First-principles data

revTPSS gives InZrHf [P6₃/mmc] (remark: doubtful: it includes the strain energy of another functional's geometry) a mixing energy relative to Zr₂In and Hf₂In in the P63/mmc structure of 3.124 meV/atom.
rigid-ion Morse (force field) gives Ruddlesden-Popper TiSr₂O₄ [I4/mmm] (biaxially strained by +1.5% in the (110) plane, cell otherwise fixed) a strain energy per atom of 5.442 meV/atom and a mean in-plane normal stress in the tension-positive convention of 4.024 GPa.